Fe2PtB2 in P4/mbm, No. 127
functional: r2SCAN
K_0: 221 GPa

InGa4Al3N8 in Pm, neutral Ga-on-In antisite, 64-atom cell, from the pure elements
functional: SCAN
remark: doubtful: it includes the strain energy of another functional's geometry
defect formation energy: -1.7 eV

Fr2AgGaF6 in Fm-3m, No. 225, Pb atom occupying a Ga lattice site, 1 in 4
functional: r2SCAN+rVV10
remark: doubtful: the moment doesn't fit the electron count, so bands are partly filled on this k-mesh
theoretical largest energy gap near the Fermi level: 3.030 eV
theoretical energy of the lowest unoccupied state relative to the highest occupied state: 0.000 eV

La2Pd4ZnAl3 in C222, No. 21, Ga atom occupying an Al lattice site (4-fold site), 1 in 9
functional: HSE06
remark: doubtful: it relaxed to a cell whose proportions differ from the given one's by over 8%
energy of substitution: 0.0 eV

ordered GaSe0.75S0.25 in P-6m2, No. 187, neutral vacant Se site (site 1 of 3), 48-atom cell
functional: r2SCAN+D3(BJ)-ATM
theoretical largest energy gap near the Fermi level: 0.722 eV
theoretical energy of the lowest unoccupied state relative to the highest occupied state: 0.722 eV

LaSe2 in C2/m, neutral F interstitial, 24-atom cell
functional: r2SCAN
maximum host-atom displacement Δr_max: 0.489 angstrom

Pd2CuIn in P3m1, No. 156, (11-20) surface plane, 8.7 Å film
functional: HSE06
remark: doubtful: it includes the strain energy of another functional's geometry
surface energy: 0.5 J m-2

Sc3CuZn2CdSi2 in Amm2, No. 38
functional: MS2
average DOS within approximately ±0.4 eV of the Fermi level: 0.322 states/eV per atom